Calculated properties

[r2SCAN] Cs4NbPtF12 (space group P-3m1) (remark: doubtful: it includes the strain energy of another functional's geometry): formation energy = -2.8 eV/atom
[PBE] monoclinic ordered Sn0.5Si0.5O2 (space group P21): formation energy = -2.0 eV/atom